Computed values

LiB<sub>6</sub>O<sub>9</sub>F (space group Pna2<sub>1</sub>) by r2SCAN meta-GGA => a-axis electron effective mass 0.95 m₀, electron effective mass along c 1.2 m₀, effective mass of electrons along the crystallographic b axis 1.4 m₀
C<sub>4</sub>H<sub>7</sub>BF<sub>2</sub>N<sub>2</sub>O<sub>2</sub> (space group P2<sub>1</sub>/c) by r2SCAN+rVV10 => CB effective mass m<sub>e</sub>* at 8° from the a* direction 6.6 m₀, effective mass m<sub>n</sub>* for electrons 8° away from the c axis 18 m₀, effective mass of electrons along the crystallographic b axis 26 m₀
BaAuPuTe3 (space group Cmcm) by r2SCAN+rVV10 => electron effective mass along c 4.5 m₀, a-axis electron effective mass 7.8 m₀, effective mass of electrons along the crystallographic b axis 13 m₀
Sr<sub>6</sub>Bi<sub>2</sub>SbN (space group P2<sub>1</sub>/c) by r2SCAN+rVV10 => effective mass of electrons along the crystallographic b axis 0.12 m₀, effective mass m<sub>n</sub>* for electrons 14° away from the c axis 0.15 m₀, CB effective mass m<sub>e</sub>* at 14° from the a* direction 0.17 m₀
SrHfS3 (space group P21/m) by r2SCAN meta-GGA => effective mass of electrons along the crystallographic b axis 0.31 m₀, electron mass 3° off the a-axis 0.52 m₀, effective mass of electrons at an angle of 3° to the normal of the ab plane 5.1 m₀
C<sub>14</sub>H<sub>11</sub>GdN<sub>2</sub>O<sub>11</sub> (space group P-1) by r2SCAN+rVV10 => effective mass of electrons in the [101] direction 4.4 m₀, effective mass of electrons in the [10−1] direction 4.9 m₀
K<sub>2</sub>UOS<sub>3</sub> (space group Immm) by r2SCAN+rVV10 => effective mass of electrons along the crystallographic b axis 2.5 m₀, a-axis electron effective mass 4.4 m₀
Ca<sub>8</sub>As<sub>5</sub>I (space group I-4) by r2SCAN+rVV10 => effective mass of electrons in the (001) plane 1.7 m₀, electron effective mass along c 2.0 m₀
α-PbO2-type tin(IV) oxide (space group Pbcn) by r2SCAN meta-GGA => electron effective mass along c 0.21 m₀, effective mass of electrons along the crystallographic b axis 0.21 m₀, a-axis electron effective mass 0.22 m₀ [expt.: SnO2 (rutile, P42/mnm): electron mass 0.234 m_e (single crystal, along c, polaron mass, parallel to c, cyclotron resonance), electron mass 0.299 m_e (single crystal, 7e+15 carriers per cm³, in the basal plane)]
Sr<sub>2</sub>NpZrS<sub>6</sub> (space group P2<sub>1</sub>/c) by r2SCAN+rVV10 => effective mass of electrons along the crystallographic b axis 6.1 m₀, CB effective mass m<sub>e</sub>* at 25° from the a* direction 8.5 m₀, electron mass 5° off the [10−1] direction 30 m₀
RaCN<sub>2</sub> (space group R-3m) by r2SCAN meta-GGA => effective mass of electrons in the (001) plane 0.55 m₀, electron effective mass along c 0.50 m₀
olivine Mn<sub>2</sub>GeS<sub>4</sub> by r2SCAN meta-GGA => effective mass of electrons along the crystallographic b axis 0.90 m₀, electron effective mass along c 1.5 m₀, a-axis electron effective mass 4.5 m₀